Computed values

formula, system, functional, remark, result
MgZnO2 (Pmc21) with Ce on 3.12% of the Mg sites (6.6×10²⁰ cm⁻³), "ordered alloy, periodic array of neutral dopants, at the undoped r2SCAN lattice", r²SCAN, the same calculation in HSE06 missed its lab check, spin-orbit-induced relative change in m*_opt of the undoped host at equivalent rigid-band electron doping 0.0 %
heavily zinc-doped InAlP₂ (P-4m2) with 12.5% aluminum-site substitution (1.4×10²¹ cm⁻³), "long-range-ordered alloy, regularly spaced neutral dopants, constrained to the pristine r2SCAN cell", r²SCAN, the same calculation in HSE06 missed its lab check, "effect of spin-orbit interaction on the optical effective mass m*_opt (pure host, rigid bands, equal hole count) 4 %"
InAlP2 (P-4m2) with Zn on 6.25% of the Al sites (6.8×10²⁰ cm⁻³), "ordered alloy, periodic array of neutral dopants, at the undoped r2SCAN lattice", r²SCAN, the same calculation in HSE06 missed its lab check, "effect of spin-orbit interaction on the optical effective mass m*_opt (pure host, rigid bands, equal hole count) 3 %"
2H-phase MoS₂ (P63/mmc) with 3.12% V-for-Mo substitution (dopant concentration 5.8×10²⁰ cm⁻³), "neutral impurities arranged periodically in the bulk layered host, at the pure host's r2SCAN+rVV10 lattice constants", r2SCAN on r2SCAN+rVV10 geometries, the same calculation in HSE06 missed its lab check, "effect of spin-orbit interaction on the optical effective mass m*_opt (pure host, rigid bands, equal hole count) 0.0 %"
SnO2 (P42/mnm) with I on 2.08% of the O sites (1.1×10²¹ cm⁻³), "periodic array of neutral dopants, at the undoped r2SCAN lattice, site symmetry m", r²SCAN, "the same calculation in HSE06 missed its lab check; another form is close in energy, and other methods may prefer it", spin-orbit-induced relative change in m*_opt of the undoped host at equivalent rigid-band electron doping 0.0 %
α-Ga₂O₃:Ge (R-3c) with 1.56% of Ga replaced by Ge (6.5 × 10^20 cm^-3), "neutral dopants on a regular lattice, r2SCAN cell of the dopant-free crystal", r²SCAN, the same calculation in HSE06 missed its lab check, spin-orbit-induced relative change in m*_opt of the undoped host at equivalent rigid-band electron doping 0.0 %
diamond (Fd-3m) with 3.12% of the C atoms replaced by B (5.5×10²¹ cm⁻³), "neutral dopants on a regular lattice, r2SCAN cell of the dopant-free crystal", r²SCAN, the same calculation in HSE06 missed its lab check, "effect of spin-orbit interaction on the optical effective mass m*_opt (pure host, rigid bands, equal hole count) 0.0 %"
"α-Ga₂O₃:Cl (R-3c) with Cl_O on 4.17% of O sites, 2.6×10²¹ cm⁻³", "neutral dopants on a regular lattice, r2SCAN cell of the dopant-free crystal", r²SCAN, the same calculation in HSE06 missed its lab check, spin-orbit-induced relative change in m*_opt of the undoped host at equivalent rigid-band electron doping 0.0 %
InN (space group P6_3mc) doped with 4.5×10²⁰ cm⁻³ of S replacing 1.39% of the N atoms, "neutral dopants on a regular lattice, r2SCAN cell of the dopant-free crystal", r²SCAN, the same calculation in HSE06 missed its lab check, spin-orbit-induced relative change in m*_opt of the undoped host at equivalent rigid-band electron doping 0.0 %